Calculated properties

InGaZnO$_{4}$ (amorphous, low density, 5.24 g/cm³), O atom (neighbours In at 2.05 Å (which has 4 O), In at 2.08 Å (5 O), In at 2.13 Å (6 O)), undefected host, quenched structure no. 8
functional: LAK ΔSCF on r²SCAN geometries
remark: not checked against measurements; a learned potential made the glass
XPS chemical shift ΔE$_{b}$ of the O 1s level relative to its mean in the defect-free film: -0.20 eV

amorphous ZrO$_{2}$ film with TiN(001) top and bottom electrodes, O atom (bonded to 3 Zr at 2.06 to 2.11 Å; 4.2 Å into the amorphous ZrO2 from the electrode's outer plane) in a stack
functional: r²SCAN ΔSCF
remark: atoms' shifts narrowly missed their lab check; one small model of the interface; the stack has a lower, rebuilt form; the shift's zero is unsure by a few tenths of an eV
O 1s XPS chemical shift referenced to the average binding energy of amorphous ZrO$_{2}$ sites 3 to 5.5 Å from the metal: 0.33 eV

In$_{2}$O$_{3}$ in the amorphous phase, O atom (of a hydroxyl; neighbours In at 2.18 Å (which has 5 O), In at 2.19 Å (5 O), In at 2.29 Å (7 O); H at 1.001 Å; 1.0 Å from the defect) at interstitial H (charge +1; as a hydroxyl; nearest metals In at 2.5 Å, In at 2.5 Å, In at 2.7 Å, In at 2.8 Å and In at 2.9 Å)
functional: HSE06 ΔSCF on r²SCAN geometries
remark: a learned potential made the glass; without the cell's charged background, about 0.2 eV higher per unit of positive charge
XPS chemical shift ΔE$_{b}$ of the O 1s level relative to its mean in the defect-free film: 1.43 eV

amorphous Al2O3 on amorphous InGaZnO4, O atom (bonded to 2 Ga at 1.88 to 1.98 Å and 1 Zn at 1.97 Å; 2.9 Å from the defect's centre; 2.6 Å into the amorphous InGaZnO4 from the interface) at a Ga vacancy with added 2 H (charge -1; 2.0 Å into the amorphous InGaZnO4 from the interface) in a stack
functional: HSE06 ΔSCF
remark: atoms' shifts narrowly missed their lab check; one small model of the interface; includes a wider rearrangement of the stack; a lower structure may be missing
E$_{B}$(O 1s, with defect) − E$_{B}$(O 1s, same atom without defect): -0.43 eV

amorphous In-Ga mixed oxide with a molar In-to-Ga ratio of 1:2, O atom (neighbours Ga at 1.83 Å (which has 4 O), In at 2.07 Å (4 O), In at 2.13 Å (6 O)), undefected host, quenched structure no. 1
functional: r²SCAN ΔSCF
remark: not checked against measurements; a learned potential made the glass
XPS chemical shift ΔE$_{b}$ of the O 1s level relative to its mean in the defect-free film: 0.30 eV

amorphous HfO2 with 6.7 OH per nm², O atom (in ClMoO2; bonded to Mo) of the adsorbed product of the step O-H* + MoO2Cl2 → O-MoO2Cl* + HCl, coverage 0.84 per nm²
functional: HSE06 ΔSCF on r²SCAN+rVV10 geometries
remark: not checked against measurements; one small patch, and a learned potential made the glass; the product may have lower forms
O 1s BE shift (reference: O attached to Mo in MoO$_{2}$Cl$_{2}$ vapor): -3.00 eV

SiO$_{2}$ (amorphous, dried, strained and exposed Si, free OH: 1.4/nm²), O atom (in CO2; bonded to C; accepting an H bond from O) of reacted CO2 (inserted into a surface Si-O bond), surface coverage 0.69 nm⁻²
functional: HSE06 ΔSCF on r²SCAN+rVV10 geometries
remark: not checked against measurements; one small patch, and a learned potential made the glass; the surface is metastable, as it has a lower form; other products may be lower
O 1s BE shift (reference: O attached to C in CO$_{2}$ vapor): -3.39 eV

β-Si3N4 (P63/m), Mg on Si's site next to interstitial O, charge -2, atom: O with 1 N at 1.51 Å and 1 Mg at 2.04 Å, part of the defect
functional: HSE06 ΔSCF on r²SCAN geometries
remark: such values missed their lab check
O 1s core-level binding energy shift relative to substitutional O on the N site in charge state +1: -4.77 eV